compound, symmetry, system, theory, remark, density of electronic states g(E) within roughly 0.2 eV on either side of the Fermi level [states/eV per atom]
vanadium diantimonide, I4/mcm, -, LDA (VWN), -, 0.904
TiTaN2, Pmmn, same cell size and shape as TiMoN2, OFR2, -, 0.364
Al4AsSbBi2, P2/m, -, HSE06, doubtful, 0.345
Cu2SnGeTe4, I-42m, -, WC, -, 0.540